Within DD-PBE0 on HSE06 geometries, an Y–Ca defect pair (YAl–CaAl) in AlN (charge +1, spin 1, about Cs symmetry, nucleus: Al with 4 N at 1.85 to 1.90 Å, 1.9 Å from the atom with the most spin, mean of 2 alike) (remark: the isotropic part lacks core polarization) is found to have an isotropic ²⁷Al hyperfine coupling a of -14.0 MHz and an axial ²⁷Al hyperfine coupling b (A∥ = a + 2b) of 0.38 MHz.